First-principles data

Compound & Space group & Case & Functional & Remark & Result \\
\hline
amorphous SiO$_2$ surface with an OH density of 4.1 nm⁻² & - & reaction O-H* + O-GeF3* → (O)2GeF2* + HF (later ligand exchange; following O-H* + GeF4 → O-GeF3* + HF; the grafted Ge is bonded to one O and one OH of the surface), A = 1.45 nm² per surface cell & ωB97M-V//r2SCAN+rVV10 & r2SCAN+rVV10 missed its lab check on barriers; one patch of a glass that a learned potential made & E$_{act}$ 1.04 eV; reverse activation energy from the adsorbed products 0.62 eV \\
amorphous oxide of Ga and Zn in the atomic ratio 5:1 & - & Ga atom (bonded to 5 O; 3.89 Å from the defect) at an O vacancy with one H 3.9 Å away (charge -1; as H on metal; the missing O was bonded to 2 Ga and 2 Zn; the metals nearest to the vacant site are Ga at 1.4 Å, Ga at 1.7 Å, Ga at 2.1 Å, Ga at 3.0 Å and Ga at 3.6 Å) & DFT (r2SCAN) & not checked against measurements; a learned potential made the glass; metals trap two of the electrons; without the cell's charged background, about 0.2 eV higher per unit of positive charge; with the core hole its sign may differ & Ga 1s binding energy shift without final-state effects, relative to the Ga average in the defect-free film -0.01 eV; initial-state contribution to the Ga 1s binding energy shift, referenced to the same atom with no defect present 0.24 eV \\
fully oxygen-covered TiN(111), with the O adatoms extending the N sublattice and a third of them carrying H & - & surface O atom (bonded to 3 Ti; level with the adsorbate-free surface's top heavy atom) beside intact adsorbed TaCl5, adsorbed at an areal density of 1.08/nm² & r2SCAN on r2SCAN+rVV10 geometries & an idealized termination; a bond of the surface opens & Q$_{Bader}$ of O (ground state) -1.21 e; q$_{Bader}$(O) with the core hole (hole charge included) -0.78 e \\
migration of the F atom from a deeper site toward the Al-terminated (100) surface of NiAl & - & 3 F adatoms per cell (4.5 nm⁻²), the most weakly bound one resurfacing from its preferred site at most 2.15 Å deep to its preferred surface site while the rest remain adsorbed & RPBE + harmonic transition-state theory on rescaled rev-vdW-DF2 geometries and vibrations & not checked against measurements; metastable, as a structure with another adatom moved lies lower; a lower minimum on the inner side makes the barrier from there higher; the saddle leads to a state with another adatom moved & decadic logarithm of the 200 °C rate coefficient in s⁻¹ 4.6; decadic logarithm of the 300 °C rate coefficient in s⁻¹ 6.1; decadic logarithm of the 400 °C rate coefficient in s⁻¹ 7.1 \\
zinc(II) oxide & - & Se atom occupying an O lattice site, ground-state configuration in each charge state & hybrid DFT (HSE06) & not checked against measurements & lowest principal elastic dipole moment at charge +1 and E$_F$ = E$_v$ (positive sign: defect expands the lattice) 12.4 eV; intermediate principal value of the elastic dipole tensor (positive = expansive) for charge state +1, Fermi level at the VBM 17.5 eV; P$_{max}$(q = +1, E$_F$ = E$_{VBM}$), largest eigenvalue of the elastic dipole tensor (positive = expansion) 17.5 eV \\
Si diffusion along the Σ11 (332)[1-10] symmetric tilt grain boundary in bcc W & - & - & DFT (r2SCAN) & this method missed its lab check & relative energy of substitutional Si, referenced to the most stable Si state there 0.00 eV; energy of the Si–vacancy pair on the W lattice sites above the Si ground-state configuration there 1.36 eV; ΔE of the Si interstitial or interstitialcy vs. the most stable Si configuration there 0.60 eV \\
4H-carborundum & - & Al atom occupying a C lattice site, at a cubic (k) C lattice site, total spin moment 0 μB in the +5 charge state and 1 μB in the +4 charge state & HISS & it has rearranged away from the named sites; an unsure charge correction; such values missed their lab check & vertical luminescence energy for conduction-band electron capture, initial defect charge +5 2.91 eV; vertical optical ionization energy, hole to the valence band, initial charge state +5 0.77 eV \\
HfO$_2$:La (monoclinic P21/c, La = 6.25% of cations, compensating V_O = 1.56% of O sites, adjacent cation planes ⊥ polar-phase b filled sequentially with La) & - & Hf$_{30}$La$_2$O$_{63}$ supercell, zero stress & hybrid DFT (HSE06) & not checked against measurements & calculated electronic band gap (counting any defect levels) 5.27 eV \\
Ni$_2$Al$_3$ & P-3m1 & interstitial Cl atom, lowest-energy Cl interstitial, CN = 4 Al, off-lattice displacement of host Ni & DFT (r2SCAN) & rough, from a coarse k-mesh & relaxation volume 15.6 Å3 \\
anatase TiO$_2$(001) hydroxylated to 4.7 terminal OH groups/nm² & - & O atom (in CH3O3S; bonded to S, and to Ti of the surface; one of 2 alike) of reacted MeSO3H (split into CH3O3S (on Ti) and H (on O)), adsorbed at an areal density of 0.78/nm² & r2SCAN ΔSCF on r2SCAN+rVV10 geometries & its lab check passed, but had no case like this; the real surface's full reconstruction is left out; other products may be lower & O 1s binding energy (referenced to the vacuum level of the adsorbate-free surface, calibrated to one measured line) 537.70 eV; O 1s CLS relative to the substrate component 2.05 eV; O 1s CLS in the initial-state approximation, relative to the substrate peak 0.45 eV; final-state relaxation term in BE(O 1s) − BE(substrate O 1s) 1.60 eV \\
non-crystalline In–Ga–Zn oxide with [In]:[Ga]:[Zn] = 3:2:1 & - & O atom (bonded to 3 In and 1 Ga at 2.07 to 2.35 Å), pristine, quenched model 8 & r2SCAN with semicore states & such values missed their lab check; a learned potential made the glass & ¹⁷O quadrupolar coupling constant C_Q -1.78 MHz \\
the reaction H2* → 2 H* on Ru(10-15) precovered with 1.8 dmbd per nm² & - & 1.69 nm² cell, dmbd: 2,3-dimethylbutadiene & harmonic transition-state theory on rev-vdW-DF2 & this method missed its lab check on clean surfaces' barriers; an adsorbed state may be short-lived; it may split as it lands; no saddle was found on the path & log10 k$_{fwd}$ (s⁻¹) at 200 °C 13.0; log10 k$_{fwd}$ (s⁻¹) at 300 °C 13.1; log10 k$_{fwd}$ (s⁻¹) at 400 °C 13.1 \\